First-principles data

Task: estimate the r²SCAN+D3(BJ)-ATM result for tetragonal SrBaO2 [#123].
Answer: formation energy from the elements -2.87 eV per atom